DFT results

When a Ca atom occupying a C lattice site (Ca(C)) in 4H-carborundum (4H polytype, C site of h type, +3 charge state, 1 unpaired electron, Ca moved off the substitutional position, 1×10^20 cm⁻³ defects, no phonon–carrier scattering) is calculated with r2SCAN + T-matrix and Boltzmann transport (remark: this method missed its lab check on dopants that give free carriers; the defect's scattering is probably a little low; leaves out scattering by the defect's spin or reorientation; may not be converged in the phonon mesh; rough, as its electronic state depends on the k-points), the phonon thermal conductivity normal to the c-axis at 300 K is 138 W m⁻¹ K⁻¹ and the lattice contribution to the thermal conductivity in the c direction at 300 K is 127 W m⁻¹ K⁻¹.